## ruthenium monosilicide (Pm-3m), under uniaxial tension along [210], all other stress components relaxed
RPBE results
σ_true (tension, ε = 1%): 2.52 GPa
σ_true (tension, ε = 2.5%): 6.28 GPa
σ_true (tension, ε = 5%): 12.2 GPa

## copper (Fm-3m), periodically ordered alloy containing 1 Ti_Cu per 16 Cu lattice sites, neutral Cu15Ti cell with Im-3m symmetry, [110] tension, lateral contraction and shears free to relax
r²SCAN results
σ_true (tension, ε = 1%): 1.24 GPa
σ_true (tension, ε = 2.5%): 2.75 GPa
σ_true (tension, ε = 5%): 4.25 GPa
σ_true (tension, ε = 6.2%): 4.46 GPa
σ_true (tension, ε = 7.5%): 4.37 GPa
σ_true (tension, ε = 10%): 2.87 GPa

## W (Im-3m), ordered alloy with Se on 1 of 16 W sites, neutral W15Se cell of symmetry Pm-3m, in tension along [100], other stresses relaxed
PBEsol results
σ_true (tension, ε = 13.4%): 25.1 GPa
σ_true (tension, ε = 15%): 24.7 GPa
σ_true (tension, ε = 17.5%): 22.1 GPa

## NbAl3 (I4/mmm), D022 structure, under a constant hydrostatic pressure of 8 GPa, in tension along [001], other stresses relaxed, stress and strain counted from the hydrostatic state
r²SCAN results
σ_true (tension, ε = 15%): 34.4 GPa
σ_true (tension, ε = 17.5%): 37.2 GPa

## indium monoarsenide (F-43m), under uniaxial tension along [210], all other stress components relaxed
PBEsol results
σ_true (tension, ε = 1%): 0.60 GPa
σ_true (tension, ε = 2.5%): 1.52 GPa
σ_true (tension, ε = 5%): 3.03 GPa
σ_true (tension, ε = 7.5%): 4.48 GPa
σ_true (tension, ε = 10%): 5.75 GPa
σ_true (tension, ε = 12.5%): 6.87 GPa

## niobium disilicide (P6222), C40 structure, uniaxial tension along [0001], all other stress components relaxed
r²SCAN results
σ_true (tension, ε = 15%): 34.7 GPa

## molybdenum (Im-3m), periodically ordered alloy containing 1 Te_Mo per 16 Mo lattice sites, charge-neutral Mo15Te cell with Pm-3m symmetry, uniaxial tensile loading along [100], all other stress components relaxed to zero
r²SCAN results
σ_true (tension, ε = 1%): 3.01 GPa
σ_true (tension, ε = 2.5%): 7.12 GPa
σ_true (tension, ε = 5%): 13.2 GPa
σ_true (tension, ε = 7.5%): 18.2 GPa
σ_true (tension, ε = 10%): 21.7 GPa
σ_true (tension, ε = 12.5%): 23.6 GPa

## germanium(II) telluride (R3m), polar rhombohedral structure, in uniaxial strain normal to (10-10), lateral lattice held
RPBE results
remark: past the peak, where the crystal may have given way
σ_true (tension, ε = 3.8%): 1.45 GPa

## titanium(III) nitride (Fm-3m), periodically ordered alloy containing 1 Ir_Ti per 8 Ti lattice sites, neutral Ti7IrN8 cell of symmetry Fm-3m, in tension along [100], other stresses relaxed
r²SCAN results
σ_true (tension, ε = 27.5%): 24.1 GPa

## Ni3Sn4 (C2/m), Ni3Sn4 structure type (b < c < a, β = 105°), uniaxial-stress tensile loading along [100]
RPBE results
σ_true (tension, ε = 1%): 1.17 GPa
σ_true (tension, ε = 2.5%): 2.76 GPa
σ_true (tension, ε = 5%): 5.15 GPa
σ_true (tension, ε = 7.5%): 7.22 GPa
σ_true (tension, ε = 10%): 8.72 GPa
σ_true (tension, ε = 11.2%): 9.07 GPa

## columbium carbide (Fm-3m), under uniaxial tension along [100], all other stress components relaxed
PBEsol results
remark: past the first instability in r2SCAN
σ_true (tension, ε = 22.5%): 40.9 GPa

## Pd2Al3 (P-3m1), D513, tensile strain along [2-1-10], remaining stresses relaxed
PBEsol results
σ_true (tension, ε = 1%): 1.82 GPa
σ_true (tension, ε = 2.5%): 4.43 GPa
σ_true (tension, ε = 5%): 8.44 GPa
σ_true (tension, ε = 7.5%): 12.0 GPa
σ_true (tension, ε = 10%): 15.0 GPa
σ_true (tension, ε = 12.5%): 17.4 GPa

## TaC (Fm-3m), in tension along [110], other stresses relaxed
PBEsol results
remark: past the first instability in r2SCAN
σ_true (tension, ε = 10%): 39.5 GPa
σ_true (tension, ε = 12.5%): 45.7 GPa
σ_true (tension, ε = 15%): 50.5 GPa
σ_true (tension, ε = 17.5%): 53.6 GPa
σ_true (tension, ε = 20%): 55.4 GPa
σ_true (tension, ε = 22.5%): 57.3 GPa

## CuAl2 (I4/mcm), C16 structure, in tension along [110], other stresses relaxed
r²SCAN results
σ_true (tension, ε = 1%): 1.68 GPa
σ_true (tension, ε = 2.5%): 3.96 GPa

## columbium (Im-3m), under uniaxial tension along [111], all other stress components relaxed
RPBE results
σ_true (tension, ε = 1%): 0.53 GPa
σ_true (tension, ε = 2.5%): 1.42 GPa
σ_true (tension, ε = 5%): 2.34 GPa
σ_true (tension, ε = 7.5%): 4.04 GPa
σ_true (tension, ε = 10%): 6.69 GPa
σ_true (tension, ε = 12.5%): 9.54 GPa

## tungsten monocarbide (P-6m2), WC-type phase, hydrostatically compressed to 4 GPa, then stretched along [2-1-10], other stresses kept at their preload values, stress and strain measured from the preloaded state
r²SCAN results
σ_true (tension, ε = 1%): 6.32 GPa
σ_true (tension, ε = 2.5%): 15.2 GPa
σ_true (tension, ε = 5%): 27.9 GPa
σ_true (tension, ε = 7.5%): 39.0 GPa
σ_true (tension, ε = 10%): 48.4 GPa
σ_true (tension, ε = 12.5%): 55.5 GPa

## HfN (Fm-3m), in tension along [110], other stresses relaxed
PBEsol results
remark: past the first instability in r2SCAN
σ_true (tension, ε = 35%): 50.5 GPa
σ_true (tension, ε = 37.5%): 50.3 GPa
σ_true (tension, ε = 40%): 49.8 GPa
σ_true (tension, ε = 42.5%): 48.9 GPa

## AlN (F-43m), in tension along [111], other stresses relaxed
RPBE results
σ_true (tension, ε = 13.8%): 36.0 GPa
σ_true (tension, ε = 15%): 35.9 GPa
σ_true (tension, ε = 15.6%): 35.1 GPa
σ_true (tension, ε = 16.2%): 34.3 GPa
σ_true (tension, ε = 17.5%): 32.2 GPa

## vanadium metal (Im-3m), under uniaxial tension along [111], all other stress components relaxed
PBEsol results
σ_true (tension, ε = 12.5%): 10.8 GPa
σ_true (tension, ε = 15%): 14.7 GPa
σ_true (tension, ε = 17.5%): 18.4 GPa
σ_true (tension, ε = 20%): 21.8 GPa
σ_true (tension, ε = 22.5%): 24.9 GPa
σ_true (tension, ε = 25%): 27.7 GPa

## TiSi2 (Cmcm), C49 structure, axes a < c < b, in tension along [100], other stresses relaxed
r²SCAN results
remark: past the first instability in r2SCAN
σ_true (tension, ε = 15%): 23.6 GPa
σ_true (tension, ε = 17.5%): 24.3 GPa
σ_true (tension, ε = 20%): 24.1 GPa
σ_true (tension, ε = 22.5%): 22.9 GPa

## ZnS (P63mc), wurtzite structure, in tension along [0001], other stresses relaxed
RPBE results
σ_true (tension, ε = 1%): 1.10 GPa
σ_true (tension, ε = 2.5%): 2.66 GPa
σ_true (tension, ε = 5%): 5.10 GPa
σ_true (tension, ε = 7.5%): 7.12 GPa
σ_true (tension, ε = 8.8%): 7.88 GPa
σ_true (tension, ε = 10%): 8.45 GPa

## tantalum disilicide (P6222), C40 structure, uniaxial tension along [10-10], all other stress components relaxed
PBEsol results
σ_true (tension, ε = 15%): 26.0 GPa
σ_true (tension, ε = 16.3%): 26.0 GPa
σ_true (tension, ε = 17.5%): 26.0 GPa
σ_true (tension, ε = 18.8%): 25.4 GPa
σ_true (tension, ε = 20%): 24.6 GPa

## titanium monoaluminide (P4/mmm), CuAu-type (L1_0), uniaxial strain along the (110) plane normal, no lateral relaxation
PBEsol results
remark: past the first instability in r2SCAN
σ_true (tension, ε = 30%): 20.2 GPa
σ_true (tension, ε = 33%): 20.1 GPa
σ_true (tension, ε = 36%): 20.1 GPa
σ_true (tension, ε = 39%): 20.0 GPa
σ_true (tension, ε = 42%): 20.0 GPa
σ_true (tension, ε = 45%): 19.9 GPa

## cobalt metal (Fm-3m), under uniaxial tension along [100], all other stress components relaxed
r²SCAN results
remark: past the first instability in PBEsol
σ_true (tension, ε = 35%): 37.1 GPa
σ_true (tension, ε = 37.5%): 37.8 GPa
σ_true (tension, ε = 40%): 38.2 GPa
σ_true (tension, ε = 42.5%): 38.4 GPa
σ_true (tension, ε = 45%): 38.3 GPa
σ_true (tension, ε = 47.5%): 37.7 GPa

## platinum dialuminide (Fm-3m), C1 (fluorite) structure, hydrostatic pressure held at 4 GPa, pulled along [100] with the remaining stresses relaxed to that hydrostatic state, stress and strain zeroed after pressurization
r²SCAN results
remark: past the first instability in r2SCAN
σ_true (tension, ε = 40%): 37.3 GPa
σ_true (tension, ε = 42.5%): 38.9 GPa
σ_true (tension, ε = 45%): 40.3 GPa
σ_true (tension, ε = 47.5%): 41.4 GPa
σ_true (tension, ε = 50%): 42.2 GPa
σ_true (tension, ε = 52.5%): 42.9 GPa

## TaAl3 (I4/mmm), D022 structure, under a constant hydrostatic pressure of 4 GPa, in tension along [001], other stresses relaxed, stress and strain counted from the hydrostatic state
PBEsol results
σ_true (tension, ε = 1%): 2.91 GPa
σ_true (tension, ε = 2.5%): 7.04 GPa
σ_true (tension, ε = 5%): 13.4 GPa
σ_true (tension, ε = 7.5%): 18.9 GPa
σ_true (tension, ε = 10%): 23.7 GPa
σ_true (tension, ε = 12.5%): 27.6 GPa

## rhenium (P63/mmc), under uniaxial tension along [0001], all other stress components relaxed
PBEsol results
remark: in r2SCAN the structure is unstable, or nearly so, even before it's strained
σ_true (tension, ε = 1%): 5.90 GPa
σ_true (tension, ε = 2.5%): 14.5 GPa
σ_true (tension, ε = 5%): 27.4 GPa
σ_true (tension, ε = 7.5%): 37.9 GPa
σ_true (tension, ε = 10%): 46.2 GPa
σ_true (tension, ε = 12.5%): 51.1 GPa

## elemental ruthenium (P63/mmc), periodically ordered alloy containing 1 Nb_Ru per 16 Ru lattice sites, cell formula Ru15Nb, SG P-6m2, charge 0, tensile axis [0001], other σij = 0
RPBE results
σ_true (tension, ε = 12.5%): 34.4 GPa
σ_true (tension, ε = 15%): 33.1 GPa

## indium monophosphide (P63mc), wurtzite-type, stretched along [10-10] with transverse and shear stresses relaxed to zero
RPBE results
σ_true (tension, ε = 1%): 0.81 GPa
σ_true (tension, ε = 2.5%): 2.00 GPa
σ_true (tension, ε = 5%): 3.88 GPa
σ_true (tension, ε = 7.5%): 5.63 GPa
σ_true (tension, ε = 10%): 7.14 GPa
σ_true (tension, ε = 12.5%): 8.34 GPa

## boron nitride (P63mc), wurtzite-type, stretched along [0001] with transverse and shear stresses relaxed to zero
r²SCAN results
σ_true (tension, ε = 1%): 10.1 GPa
σ_true (tension, ε = 2.5%): 23.7 GPa
σ_true (tension, ε = 5%): 41.7 GPa
σ_true (tension, ε = 7.5%): 52.8 GPa
σ_true (tension, ε = 8.8%): 54.1 GPa
σ_true (tension, ε = 10%): 53.4 GPa

## ZnO (P63mc), wurtzite structure, in uniaxial strain normal to (0001), lateral lattice held
PBEsol results
σ_true (tension, ε = 15%): 22.0 GPa
σ_true (tension, ε = 18%): 11.4 GPa